Compound & Symmetry & Method & Remark & Result \\
\hline
CuBa2S3(012) surface & Pnma, No. 62 & DFT-r2SCAN & - & WF 4.3 eV \\
CoNiSi4 & R-3m & DFT-PBEsol & - & density ρ 5.03 g/cm^3; decomposition energy (negative if stable) -21 meV atom⁻¹; density of states at the Fermi level 0.18 per eV per atom \\
ZnMg2S3 & Cc, No. 9 & r2SCAN+rVV10, without spin-orbit coupling, at 300 K & - & electron DOS mass 0.26 m0; density of states effective mass of holes m_dh 3.23 m0 \\
Pd2Sc2Er5Te2(013) surface & Imm2, No. 44 & DFT-r2SCAN & - & surface formation energy 1.0 J/m^2 \\
InBi15O24(12-1) surface & P1, No. 1 & DFT-r2SCAN & - & surface formation energy 0.2 J/m^2 \\
Ga16Sr8S31 & P1, No. 1 & DFT-HSE06 & - & calculated min. direct gap 2.80 eV \\
Bi2GeO5 & Cmc21 & derived from HSE06, and from the study of self-trapping (r2SCAN, with the carrier's self-interaction removed), with any spin-orbit correction & - & calculated band gap (including any spin-orbit correction) minus the self-trapped hole level depth 2.42 eV \\
FeMg2F6 & P4_2/mnm, No. 136 & r2SCAN+U & the magnetic order is undecided & total magnetic moment per atom 0.4 Bohr magnetons per atom \\
SnCdCu2Te2S2 & Fmm2, No. 42 & the study of doping limits (r2SCAN+rVV10, against HSE06's band edges) & - & depth of the n-type pinning level below the bottom of the conduction band 0.17 eV; p-type doping limit relative to the valence band maximum -0.10 eV; min(n-type doping limit below CBM, p-type doping limit above VBM) -0.10 eV \\
Ga9Ni2Gd3(001) surface & Immm, No. 71 & DFT-r2SCAN & - & WF 3.5 eV \\
RuSb7As24Te48 & Cm & r2SCAN+rVV10 & - & cell volume per atom 31 Å³/atom \\
Nb2Fe3Co & P63/mmc & DFT-r2SCAN & - & ΔE_f 0.0 eV/atom \\